Simulation summary

[PBEsol with spin-orbit coupling, self-consistent] BaCr2ReO6 [P6322]: MCA constant K calculated self-consistently with PBEsol = 11.63 MJ/m³, MAE per magnetic atom (PBEsol, self-consistent) = 3.514 meV